Simulation summary

derived from perturbation theory for the dielectric response (r2SCAN) gives UV2O8 (space group Pban) a largest principal Born charge of V of 8.06 e and a largest principal refractive index of 2.71.